gaseous GeMe3(NiPr2)⁺, doublet, cation of: (diisopropylamino)trimethylgermane | ωB97X-D3(BJ) | germanium–carbon distance (centre to ligand): 1.935 angstrom | Ge–N distance: 1.979 angstrom | narrowest C–Ge–C angle: 112 deg | widest C–Ge–C angle: 115 deg | smallest angle subtended at germanium by its carbon and nitrogen neighbours: 100 deg | largest C–Ge–N bond angle: 113 deg